Computed values

| formula | symmetry | functional | remark | heat of formation [eV atom⁻¹] |
|---|---|---|---|---|
| LiZrCoSi (lithium zirconium cobalt silicide) | #216 | MACE-MPA-0+D3(BJ) (machine-learned potential) | - | -0.67 |
| NaLi4CrO4 | Pmmn | PBE+U | - | -1.97 |
| Zn<sub>2</sub>Si<sub>2</sub>SbPAs<sub>2</sub> | #5 | PET-OMAD-S (machine-learned potential) | - | -0.13 |
| Ca2Ti2SnO8 | C2/m | SevenNet-0 (machine-learned potential) | - | -2.83 |
| HfSeHBr | #160 | r2SCAN+D3(BJ) | - | -1.36 |
| Cd<sub>3</sub>SbCl<sub>3</sub> | #6 | PET-OMat-S (machine-learned potential) | - | -0.82 |
| Ba<sub>2</sub>TaTiO<sub>6</sub> (barium tantalum titanium oxide) | #123 | optB86b-vdW | doubtful: it includes the strain energy of another functional's geometry | -3.32 |
| Sb<sub>3</sub>AsS<sub>3</sub> | #11 | WC | doubtful: it includes the strain energy of another functional's geometry | -0.15 |
| ScLu5N6 | C2/m | DFT-PBEsol | - | -1.95 |
| CsRbSrH<sub>4</sub> (cesium rubidium strontium hydride) | #63 | rVV10 | doubtful: it includes the strain energy of another functional's geometry | -0.40 |
| Ga2SiO5 | Pnma | DFT-PBEsol | - | -2.29 |
| MgGaSbS | #160 | hybrid DFT (HSE06) | - | -0.78 |
| Fe-Sn-Pb compound FeSnPb | #46 | DFT-PBEsol | - | 0.15 |
| Nb<sub>2</sub>Rh<sub>2</sub>AlSb (niobium rhodium aluminum antimonide) | #122 | PET-OMAD-S (machine-learned potential) | - | -0.53 |
| Ag2HgSiSeTe3 | Cm | PET-MAD-S 1.6+D3(BJ) (machine-learned potential) | - | -0.15 |
| Al<sub>3</sub>VO<sub>7</sub> (aluminum vanadium oxide) | #160 | SCAN+rVV10 | doubtful: it includes the strain energy of another functional's geometry | -3.13 |
| SrLa<sub>2</sub>ZrO<sub>6</sub> (strontium lanthanum zirconium oxide) | #148 | hybrid DFT (HSE06) | doubtful: it includes the strain energy of another functional's geometry | -3.45 |
| LaPbHfAs<sub>3</sub> (lanthanum lead hafnium arsenide) | #11 | DFT-PBEsol | - | -0.76 |
| C4H6 | C2/m | HSE06+D3(BJ) | doubtful: it includes the strain energy of another functional's geometry | 0.04 |
| Sn<sub>3</sub>CGe<sub>2</sub> | #115 | DFT-PBEsol | - | 0.47 |
| Ba<sub>2</sub>MgZnAs<sub>4</sub> (barium magnesium zinc arsenide) | #119 | DFT-PBEsol | - | -0.77 |
| Ba<sub>2</sub>WInO<sub>6</sub> (barium tungsten indium oxide) | #225 | optPBE-vdW | - | -2.56 |
| TiTe3Se | Ama2 | hybrid DFT (HSE06) | - | -0.53 |
| Sn<sub>2</sub>C<sub>3</sub> (tin carbide) | #74 | PET-OMAD-S (machine-learned potential) | doubtful: it includes the strain energy of another functional's geometry | 1.03 |